r²SCAN run on Mn₃HgSeTe₃ in P3m1, No. 156 (remark: not the ground state) finished: density = 5.476 g/cm³, mean distance to the nearest neighbour = 2.693 Å, lattice constant a = 4.475 Å, lattice constant c = 14.46 Å, mean distance from the Mn site to its 4 nearest neighbours = 2.708 Å
PBEsol run on HgCd₂S₃ in Imm2, No. 44 finished: density = 5.764 g/cm³, mean distance to the nearest neighbour = 2.530 Å, lattice constant a = 4.143 Å, lattice constant b = 12.41 Å, lattice constant c = 5.845 Å, mean distance from the Hg site to its 4 nearest neighbours = 2.548 Å
r²SCAN run on PdCuGa2 in P4/mmm finished: density = 9.199 g/cm³, mean distance to the nearest neighbour = 2.642 Å, lattice constant a = 4.078 Å, lattice constant c = 3.359 Å, mean distance from the Ga site to its 12 nearest neighbours = 2.722 Å
r²SCAN run on CuZr₂H₂ in I4/mmm, No. 139 finished: density = 6.596 g/cm³, mean distance to the nearest neighbour = 2.236 Å, lattice constant a = 3.267 Å, lattice constant c = 11.70 Å, mean distance from the Cu site to its 20 nearest neighbours = 3.123 Å